Formula, Symmetry, System, Method, Remark, Result
isolated H adatom on clean wurtzite ZnO(10-10), -, -, transition-state theory on HSE06//r2SCAN+rVV10 with r2SCAN+rVV10's prefactor, the same calculation in r2SCAN+rVV10 missed its lab check on barriers; the program warned about an electronic state, hopping rate per path in the second easiest direction at 25 °C 1.3e-13 s⁻¹; hopping rate per path in the second easiest direction at 100 °C 2.5e-08 s⁻¹; hopping rate per path in the second easiest direction at 250 °C 0.028 s⁻¹; hopping rate per path in the second easiest direction at 400 °C 66 s⁻¹
a shorted capacitor of polar (Pca21) Hf0.5Zr0.5O2 (001) between Mo(110) electrodes, -, "8 cation planes thick, ordered alloy, bcc Mo strained to fit the film, single domain, polarization counted from cubic fluorite, with In in place of all the outermost cations and 1/2 O removed for each outermost cation at its top interface, polarized toward the top interface", PBEsol on r2SCAN+rVV10 geometries, not checked against measurements; an interface reacted, out-of-plane electric field Ez inside the film (negative if antiparallel to P) 3.2 MV/cm
bare Rh(111), -, "surface Rh atom (bonded to 9 Rh, and to Cl and W of the adsorbate; 0.1 Å above the adsorbate-free surface's top heavy atom; one of 2 alike) beside the adsorbed product of the step WCl4* → WCl3* + Cl* (earlier: WCl5 dissociates at its bond to Cl), coverage 1.01 per nm²", r2SCAN on r2SCAN+rVV10 geometries, the product may have lower forms, "ground-state Bader charge of Rh 0.01 e; Rh Bader charge (core-hole state, incl. hole charge) -0.10 e; spread of the Rh 3d5/2 initial-state shifts across like atoms (highest minus lowest) 0.17 eV"
"SiH3Cl* → SiH2Cl* + H* on NbSi2(10-12), Si-terminated, 7.8 CH3 nm⁻² precoverage", -, in-plane cell area 1.53 nm², RPBE//rev-vdW-DF2, "the surface itself rearranges; the layer rearranges into a higher form than its reference, and a lower one may exist; may include a further rebuilding of the surface; the reactant is unbound in this method, so this means little", activation energy from the adsorbed reactant 0.05 eV
V_O–Cl complex near the o-Hf0.5Zr0.5O2(100)/a-Al2O3 interface, -, "0.0 Å deep in a-Al2O3, measured from interface 1", DFT-r2SCAN, one site in one model; a metastable level in HSE06; the same calculation in HSE06 missed its lab check, defect charge transition energy (+1/0) above the valence band edge of orthorhombic Hf0.5Zr0.5O2 4.41 eV; defect charge transition energy (0/-1) above the valence band edge of orthorhombic Hf0.5Zr0.5O2 4.32 eV
rutile SnO2, P42/mnm, "Cd on Sn's site, charge +1, spin 3/2, about C1 symmetry, nucleus: O with 2 Sn at 2.02 to 2.06 Å and 1 Cd at 2.14 Å, 2.76 Å from the atom with the most spin", DFT-HSE06, -, p-orbital spin population in the atom's PAW sphere 0.180 electrons
bare Pd(111), -, "N atom (in C6H18N3Si; bonded to 2 C and Si) of reacted SiH(NMe2)3 (split into C6H18N3Si (on Pd) and H (on Pd)), coverage 0.95 per nm²", PBEsol ΔSCF on r2SCAN+rVV10 geometries, "its lab check passed, but had no case like this; other products may be lower", "N 1s binding energy (referenced to the Fermi level, calibrated to one measured line) 398.36 eV"
the aqueous oxidation of the Si-H bond of Si(SiH3)3-H (a cluster model of silicon) by H2O2, -, "2 further explicit waters, etchant at 1 mol/L, an alternative to the lowest path found, one-step oxidation", r2SCAN-D4/SMD//B3LYP-D4, "this method missed its lab check; a closed shell was kept, though an open one is lower", Gibbs free energy barrier at 25 °C (largest rise from the reactants or any preceding minimum) 96.1 kJ mol⁻¹
"missing O atom with H added, near the boundary of amorphous HfO2 on amorphous SiO2", -, "0.8 Å deep in a-SiO2, measured from interface 1", DFT-HSE06, one site in one model; includes a wider rearrangement of the stack; this method missed its lab check, "trap energy ET − EV for the +1/-1 transition, with respect to the a-HfO2 valence band 3.58 eV"
"aqueous PO(OH)2-OPO(OH)2 + HF2⁻ reaction (P–O cleavage, cluster model of phosphosilicate glass)", -, "3 additional explicit water molecules, 1 M etchant, associative mechanism", PBE0-D3(BJ)/SMD//B3LYP-D4, this method missed its lab check, ΔG of the first intermediate (adduct) vs. separated reactants at 25 °C 6.4 kJ mol⁻¹
a-LaAlO3, -, "reaction Al-O + NH3 → Al-NH2 + H-O of one molecule with one Al-O bond, one typical bond, r(Al–O) = 1.79 Å, CN(attacked Al) = 4 O, CN(leaving O) = 2 Al + 1 La, θ at O = 93°, 126° relative to the bond", PBE0-D3(BJ) on r2SCAN+rVV10 geometries, the same calculation in r2SCAN+rVV10 missed its lab check on reaction energies; a learned potential made the glass; other bonds change too; the search is unsure in glasses with a metal; the attacked bond doesn't fully break; includes a lasting rearrangement of the glass, "ΔE_rxn (vs. free molecule + empty glass, negative = favourable) 1.15 eV"
"reaction intermediate of TaCl5 + Ga(CH3)3 → Ta(CH3)Cl4 + Ga(CH3)2Cl (ligand exchange, gas phase)", -, "singlet state, old and new bonds both present", ωB97X-D3(BJ), -, entropy change from the isolated reactants at 298 K and 1 bar -186.2 J/(mol K); Ta–H bond length (additional bond between the reactants) 2.26 Å; MBO of the extra Ta–H bond between the two reactants 0.13; Hirshfeld group charge Q of the atoms originating from the first reactant -0.05 e
reactant complex of the gas-phase ligand exchange Sc(MeCp)3 + Al(CH3)3 → Sc(MeCp)2(CH3) + Al(MeCp)(CH3)2, -, singlet spin state, ωB97M-V//ωB97X-D3(BJ), not checked against measurements, ΔH_298 with respect to the isolated reactants -57.6 kJ mol⁻¹
AlN (10-10) face with all top aluminum sites singly occupied by NH2 and all top nitrogen sites singly occupied by hydrogen, -, "Al atom (bonded to 3 Cl, and to 2 N of the surface) of intact adsorbed AlCl3, adsorption density 1.08 nm⁻²", PBEsol ΔSCF on r2SCAN+rVV10 geometries, "its lab check passed, but had no case like this", Al 2p3/2 chemical shift referenced to the substrate's own Al 2p3/2 line 0.96 eV
(001)-oriented m-HfO2 (P21/c) between two iridium (110) electrodes shorted to each other, -, "8 cation planes, clamped to the polar-phase lattice, diad axis a along the polar phase's long axis, fcc iridium electrodes lattice-matched to the film, ideally abrupt, monodomain", RPBE on r2SCAN+rVV10 geometries, not checked against measurements, magnitude of E⊥ in the film 0.0 MV/cm
heavily doped GaP (F-43m) with 1.56% substitution of P by Si ([Si] = 3.9×10²⁰ cm⁻³), -, "without spin-orbit coupling, periodic arrangement of neutral dopant atoms, undoped bulk r2SCAN cell dimensions", DFT-r2SCAN, not checked against measurements, "ratio of doped to pristine band group velocity at the Fermi level, with supercell folding corrected for 0.92; retained spectral weight (unfolded band, Fermi surface) 78 %; site-projected band weight on Si (Fermi surface) 5.6 %; projected weight of the undoped band on the atom to be replaced, at the Fermi surface 1.1 %"
product complex (PC) of the gas-phase protolysis reaction Sn(N(CH3)2)4 + HCOOH → Sn(N(CH3)2)3(HCOO) + HN(CH3)2, -, singlet spin state, ωB97M-V//ωB97X-D3(BJ), not checked against measurements, ΔH_298 with respect to the isolated reactants -116.6 kJ mol⁻¹
amorphous In-Ga oxide (In:Ga = 1:2), -, "O atom (bonded to 1 In and 2 Ga; 2.95 Å from the defect) at interstitial H (charge -1; as H on metal; nearest metals Ga at 1.5 Å, Ga at 1.9 Å, Ga at 2.8 Å, In at 3.0 Å and Ga at 3.1 Å)", LAK on r2SCAN geometries, such values missed their lab check; a learned potential made the glass; usually not the lowest form at this charge, ¹⁷O NMR quadrupolar coupling parameter C_Q 5.09 MHz
Al2O3 on In-terminated InP(001), -, P atom (bonded to 1 P at 2.36 Å and 3 In at 2.46 to 2.57 Å; bonded to the added P; 2.2 Å into the InP from the interface) at P on In's site (charge 0; 0.4 Å into the InP from the interface) in a stack, r2SCAN ΔSCF on HSE06 geometries, atoms' shifts narrowly missed their lab check; one small model of the interface; this charge may be bound only by the small cell, P 2p XPS peak shift towards higher binding energy from the mean peak position inside defect-free InP -0.01 eV
gas-phase dissociative ionization e⁻ + HfCp(NMe2)2 → HfCp(NMe2) + NMe2⁺ (rearranged) + 2 e⁻, -, -, r2SCAN-D4//ωB97X-D3(BJ), not checked against measurements, thermodynamic threshold (T = 0 K) 9.90 eV
Si3N4 on (111) silicon, -, N atom (bonded to 3 Si at 1.76 to 1.77 Å; 3.4 Å from the defect's centre; 0.7 Å into the amorphous Si3N4 from the interface) at an N vacancy (charge 0; spin moment 1 μB; 1.2 Å into the amorphous Si3N4 from the interface) in a stack, r2SCAN ΔSCF on HSE06 geometries, atoms' shifts narrowly missed their lab check; one small model of the interface; the mean of any spin-split line, XPS binding-energy shift of N 1s from the same atom's defect-free value -0.22 eV
reactant complex of the gas-phase oxidative addition Ru(tmm)(CO)2 + SiHCl3 → RuH(SiCl3)(tmm)(CO)2, -, singlet; tmm: trimethylenemethane, ωB97X-D3(BJ), -, length of the Si–H bond that is cleaved in the reaction 1.46 Å; Mayer bond order of the Si–H bond broken in the reaction 0.95; Ru–Si distance (bond formed in the reaction) 3.47 Å; Ru-Si MBO (bond formed on reaction) 0.04; Ru–H distance (bond formed in the reaction) 3.39 Å; Ru-H MBO (bond formed on reaction) 0.00
amorphous In-Ga oxide (In:Ga = 2:1), -, "Ga atom (bonded to 4 O; 2.94 Å from the defect) at interstitial H (charge -1; as a hydroxyl; nearest metals Ga at 2.5 Å, In at 2.5 Å, In at 2.9 Å, In at 2.9 Å and Ga at 2.9 Å)", LAK on r2SCAN geometries, "such values missed their lab check; a learned potential made the glass; metals trap two of the electrons, and in HSE06 such forms are almost never as stable as charge +1; includes a lasting rearrangement of the glass", ⁷¹Ga quadrupolar coupling constant C_Q -14.8 MHz
interstitial H diffusion along the (131) twin boundary in C54-type TiSi2, -, lattice parameters labelled so that a < b < c, DFT-PBEsol, not checked against measurements, segregation energy relative to the same defect in bulk TiSi2 (negative = favourable) -0.33 eV
"OH/H-terminated Ge(100)-(2×1) (one of each per dimer, all OH on the same side of the dimer row)", -, "C atom (in C2H6Al; bonded to 3 H and Al; one of 2 alike) of the adsorbed product of the step O-H* + AlMe3 → O-AlMe2* + CH4, adsorption density 0.78 nm⁻²", r2SCAN+rVV10, the product may have lower forms, distance from C to its nearest bonded H neighbour 1.09 Å; longest C–H bond 1.10 Å; length of the C–Al bond 1.96 Å; vertical offset Δz from the highest non-H atom of the pre-adsorption surface 2.6 Å
(0001) face of ruthenium with 25% of its hcp hollows filled by oxygen in a 2×2 superstructure, -, "C atom (bonded to 3 H and N; C-N 1.42 Å; one of 2 alike) of intact adsorbed ZrCp(NMe2)3, adsorption density 0.99 nm⁻²", RPBE ΔSCF on r2SCAN+rVV10 geometries, not checked against measurements, "C 1s BE shift (adsorbate-free surface WF added, ref. C bonded to 3 H and N in ZrCp(NMe2)3 gas) -0.70 eV"
cubic yttria, -, "N-Ca pair (N_O–Ca_Y), charge +2, spin 1, on the Y site with 6 O at a mean 2.28 Å, about C1 symmetry, nucleus: Y with 6 O at 2.13 to 2.62 Å, 3.37 Å from the atom with the most spin", DFT-HSE06, the isotropic part lacks core polarization, ⁸⁹Y isotropic hyperfine coupling constant -2.61 MHz; ⁸⁹Y dipolar hyperfine coupling constant T (A∥ = A_iso + 2T) -0.56 MHz
RuAl(110) with 1.0 F per nm² on its terrace, -, "etch step *RuF4 + *F → RuF5(g) (the Ru is an adatom, and takes F from the terrace), 1.00 nm² cell", RPBE//r2SCAN+rVV10, not checked against measurements; its electronic state is in doubt; r2SCAN+rVV10's magnetism here may be an artefact; the open-shell product is less sure, ΔE to the separated products 4.45 eV; energy cost of releasing the gaseous product from its lowest adsorbed form found 3.64 eV
interstitial O near the interface of SiO2 on Si0.75Ge0.25(001) strained to Si, -, "2.5 Å into the Si0.75Ge0.25 from interface 1, bonded to 2 Si at charge 0", DFT-HSE06, one site in one model; shallow levels aren't counted, "q (E_VBM ≤ EF ≤ E_CBM, Si0.75Ge0.25) 0.00 e"
diamond cubic silicon, Fd-3m, "O-N pair (O_i–N_i), N↑ − N↓ equivalent to 0 μB at q = +1 and 1 μB at q = 0", DD-r2SCAN, one charge is never the lowest (negative U); one vibration describes it poorly; such values missed their lab check, "Huang–Rhys factor in charge state +1, starting from the geometry of charge state 0 16; effective phonon energy ħΩ in charge state +1, along the +1/0 configuration coordinate 48 meV; effective phonon energy ħΩ in charge state 0, along the +1/0 configuration coordinate 24 meV; luminescence band width at 0 K for capture of a hole by the defect with charge 0 0.13 eV"
monoclinic hafnia, -, "Zr-Ba pair (Zr_Hf–Ba_Hf), charge -1, spin 1/2, about C1 symmetry, nucleus: O with 2 Hf at 2.00 to 2.07 Å, 1 O at 2.04 Å and 1 Ba at 2.45 Å, 2.04 Å from the atom with the most spin", DD-PBE0 on HSE06 geometries, this charge is never the stable one, Fermi contact hyperfine coupling a_iso of ¹⁷O -62.4 MHz; ¹⁷O dipolar hyperfine coupling T (A∥ = a_iso + 2T) -73.5 MHz; nuclear quadrupole coupling constant of ¹⁷O -6.51 MHz; atomic spin population (Voronoi partitioning) 0.435 electrons
"aqueous conversion of [Sn(C2H3O2)(OH)(H2O)] (distorted trigonal pyramidal, singlet, ligand bound by 1 carboxyl O) to [Sn(C2H3O2)(OH)(H2O)] (seesaw, singlet, ligand bound by 2 carboxyl O)", -, "ligand, in any protonation state: acetate", r2SCAN-D4/SMD//B3LYP-D4 with no outer waters, not checked against measurements, ΔG° at 25 °C -0.6 kJ mol⁻¹